Computed values

Crystal & Symmetry & Functional & Remark & Result & experiment \\
\hline
LiB6N4 & P-3m1 & r2SCAN & - & computed least direct gap 0.40 eV & - \\
wurtzite CuI & - & HSE06 & - & computed least direct gap 2.64 eV; computed band gap with spin-orbit coupling 2.41 eV; density 5.58 g/cm³; energy above competing phases -72 meV/atom & CuI (F-43m): band gap = 2.95 eV (298 K), density = 5.63 g/cm³ (298 K); CuI (γ, F-43m): band gap = 3.1 eV (direct) \\
Ba$_{12}$H$_{5}$F$_{19}$ & P-42m & HSE06 & - & computed least direct gap 4.36 eV; computed band gap with spin-orbit coupling 4.36 eV; density 4.62 g/cm³; energy above competing phases 6 meV/atom & - \\
In$_{2}$VO$_{8}$As & Pmmn & HSE06 & - & computed least direct gap 4.06 eV & - \\
SnZn$_{2}$SiAs$_{4}$ & I-42m & HSE06 & - & computed least direct gap 0.83 eV; computed band gap with spin-orbit coupling 0.67 eV & - \\
Li4CdGe2Te2Se5 & Cc & HSE06 & - & computed least direct gap 2.66 eV; computed band gap with spin-orbit coupling 2.31 eV & - \\
DyIn3O6 & Pcca & HSE06 & 4f levels left out & computed least direct gap 3.12 eV; computed band gap with spin-orbit coupling 3.11 eV & - \\
TlAlO$_{4}$H$_{2}$ & Pc & HSE06 & - & computed least direct gap 2.99 eV & - \\
Sr$_{2}$BiGaO$_{6}$ (strontium bismuth gallium oxide) & P2$_{1}$/c & HSE06 & - & computed least direct gap 2.13 eV; computed band gap with spin-orbit coupling 2.13 eV; density 7.06 g/cm³; energy above competing phases 41 meV/atom & - \\
Cd$_{2}$InO$_{5}$B & Pbam & HSE06 & - & computed least direct gap 2.92 eV; computed band gap with spin-orbit coupling 2.86 eV & - \\
Cs$_{2}$HfO$_{4}$ & C2/c & HSEsol & - & computed least direct gap 5.50 eV; computed band gap with spin-orbit coupling 5.40 eV; density 6.26 g/cm³; energy above competing phases 15 meV/atom & - \\
Al$_{2}$Be$_{3}$Si$_{3}$As$_{8}$ & P-4 & HSE06 & - & computed least direct gap 1.49 eV; computed band gap with spin-orbit coupling 1.39 eV; density 3.98 g/cm³; energy above competing phases 49 meV/atom & - \\